First-principles data

DFT (r2SCAN) gives SrPdZn3 in Cmcm a quadrupole coupling size (Pd) of 77.7 MHz and a highest NQR line (Pd) of 22.8 MHz. r²SCAN+rVV10 predicts that LiTl4Np3Te8 in R-3m has a states at the Fermi level per eV per atom of its element (Tl 6s) of 0.092, a states at the Fermi level per eV per atom of its element (Tl 6p) of 0.045, a states at the Fermi level per eV per atom of its element (Np 6d) of 0.16, a states at the Fermi level per eV per atom of its element (Np 5f) of 1.02, a states at the Fermi level per eV per atom of its element (Te 5s) of 0.005 and a states at the Fermi level per eV per atom of its element (Te 5p) of 0.39.